Calculated properties

## orthorhombic Cr2MnNbO8 [Imm2, orthorhombic]
r2SCAN+U results
net magnetic moment: 0.67 μB per atom

## orthorhombic Ca2MgP2 [Cmc2_1, orthorhombic]
DFT (r2SCAN) results
net magnetic moment: 0.00 μB per atom

## orthorhombic B2TiV2 [Cmmm, orthorhombic]
DFT (r2SCAN) results
net magnetic moment: 0.00 μB per atom

## Rb2NiCrCl6 [I4/mmm]
r2SCAN+U+rVV10 results
net magnetic moment: 0.00 μB per atom

## rhombohedral thallium bismuth ditelluride [R-3m, rhombohedral]
r2SCAN+rVV10 results
net magnetic moment: 0.00 μB per atom

## orthorhombic ordered Hf0.5Zr0.5Ni [Amm2, orthorhombic]
DFT-PBEsol results
net magnetic moment: 0.00 μB per atom

## tetragonal FeSiU2 [I4/mcm, tetragonal]
DFT (r2SCAN) results
remark: the magnetic order is undecided
net magnetic moment: 0.77 μB per atom

## cubic rubidium fluoroborate [P-43m, cubic]
DFT-PBE results
net magnetic moment: 0.00 μB per atom